Simulation summary

Formula  Space group  Method  Result
SnMnSr2O6  No. 225  r²SCAN+U  manganese 3d occupation number per atom 4.8; manganese 3d band centre (filled states only, valence band top at zero) -4.07 eV; tin 5s occupation number per atom 0.5; tin 5s band centre (filled states only, valence band top at zero) -7.18 eV; tin 5p occupation number per atom 0.9; tin 5p band centre (filled states only, valence band top at zero) -4.39 eV
LaY6Se8  Fm-3m  r²SCAN+rVV10  lanthanum 5d occupation number per atom 2.1; lanthanum 4f occupation number per atom 0.2; lanthanum 4f band centre (filled states only, Fermi level at zero) -2.98 eV; yttrium 4d occupation number per atom 2.1; selenium 4p occupation number per atom 4.6; selenium 4p band centre (filled states only, Fermi level at zero) -4.65 eV
GeTeCl  No. 2  r²SCAN+rVV10  germanium 4s occupation number per atom 1.8; germanium 4s band centre (filled states only, valence band top at zero) -7.47 eV; germanium 4p occupation number per atom 2.0; tellurium 5s occupation number per atom 1.8; tellurium 5s band centre (filled states only, valence band top at zero) -11.48 eV; tellurium 5p occupation number per atom 3.9
InAuPtRh  No. 216  DFT (r2SCAN)  indium 5s occupation number per atom 1.2; indium 5s band centre (filled states only, Fermi level at zero) -6.44 eV; indium 5p occupation number per atom 2.1; indium 5p band centre (filled states only, Fermi level at zero) -4.09 eV
AgXe2F10P  No. 140  r²SCAN+rVV10  fluorine 2p occupation number per atom 5.5; fluorine 2p band centre (filled states only, valence band top at zero) -4.24 eV
SnSc2O2  No. 139  DFT (r2SCAN)  oxygen 2p occupation number per atom 4.9; oxygen 2p band centre (filled states only, Fermi level at zero) -5.19 eV
InPbI3  No. 148  r²SCAN+rVV10  lead 6s occupation number per atom 2.0; lead 6s band centre (filled states only, valence band top at zero) -7.84 eV; lead 6p occupation number per atom 1.6; indium 5s occupation number per atom 1.9; indium 5s band centre (filled states only, valence band top at zero) -3.15 eV; indium 5p occupation number per atom 1.0
CH9Cl2N5  No. 14  r²SCAN+rVV10  chlorine 3p occupation number per atom 5.7; chlorine 3p band centre (filled states only, valence band top at zero) -0.84 eV
Ca2Ga3Al2  C2/m  DFT (r2SCAN)  gallium 4s occupation number per atom 1.1; gallium 4s band centre (filled states only, Fermi level at zero) -6.71 eV; gallium 4p occupation number per atom 2.5; gallium 4p band centre (filled states only, Fermi level at zero) -3.18 eV; aluminum 3p occupation number per atom 2.3; aluminum 3p band centre (filled states only, Fermi level at zero) -3.10 eV
Sm2Co15Ga2  R-3m  DFT (r2SCAN)  samarium 5d occupation number per atom 2.5; samarium 5d band centre (filled states only, Fermi level at zero) -2.70 eV; cobalt 3d occupation number per atom 7.8; cobalt 3d band centre (filled states only, Fermi level at zero) -2.64 eV; gallium 4s occupation number per atom 1.3; gallium 4s band centre (filled states only, Fermi level at zero) -7.50 eV
ZnKAs  No. 194  r²SCAN+rVV10  arsenic 4p occupation number per atom 4.7; arsenic 4p band centre (filled states only, valence band top at zero) -2.08 eV
XeF2N2O4  No. 2  r²SCAN+rVV10  fluorine 2p occupation number per atom 5.5; fluorine 2p band centre (filled states only, valence band top at zero) -3.06 eV
Rh2NiMo  No. 59  DFT (r2SCAN)  molybdenum 4d occupation number per atom 5.1; molybdenum 4d band centre (filled states only, Fermi level at zero) -3.25 eV; nickel 3d occupation number per atom 8.8; nickel 3d band centre (filled states only, Fermi level at zero) -1.99 eV; rhodium 4d occupation number per atom 8.2; rhodium 4d band centre (filled states only, Fermi level at zero) -3.27 eV
LaPtZn3  Cmcm  DFT (r2SCAN)  zinc 3d occupation number per atom 10; zinc 3d band centre (filled states only, Fermi level at zero) -7.42 eV
PdY4SeS2  No. 10  DFT (r2SCAN)  yttrium 4d occupation number per atom 2.1; palladium 4d occupation number per atom 9.3; palladium 4d band centre (filled states only, Fermi level at zero) -3.51 eV; selenium 4p occupation number per atom 4.6; selenium 4p band centre (filled states only, Fermi level at zero) -4.81 eV; sulfur 3p occupation number per atom 4.6
AlSb2O6  No. 150  DFT (r2SCAN)  oxygen 2p occupation number per atom 5.0; oxygen 2p band centre (filled states only, Fermi level at zero) -5.32 eV